Calculated properties

Crystal	Case	Method	Remark	Transition-state energy relative to the separated reactants [eV]	Activation barrier from the adsorbed state [eV]	Energy change of reaction from isolated reactants to adsorbed products [eV]	Energy of the separated products relative to the separated reactants [eV]
methylated amorphous SiO2 (a model of SiOCH), with 2.8 Si-CH3 and 1.4 OH per nm²	reaction O-[C3H9Si]* + AlEt3 → O-AlEt2* + [C3H9Si]Et (AlEt3 = triethylaluminium) at a full inhibitor layer of (dimethylamino)trimethylsilane (bound by SiMe3(NMe2) + H* → SiC3H9* + C2H7N; 0.7 per nm²), 1.45 nm² cell	ωB97M-V//r2SCAN+rVV10	not checked against measurements; one patch of a glass that a learned potential made; the slab may have a lower form	0.71	1.61	-1.10	-0.67